Computed values

GeSi₉ in I4̄m2, #119, +1.6% strain along [100], no Poisson relaxation by r²SCAN → calculated smallest direct gap 0.604 eV
intermetallic TaNbRu₆ in P4/mmm, #123 by TPSS → DOS near EF (about ±0.2 eV) 1.148 states/eV per atom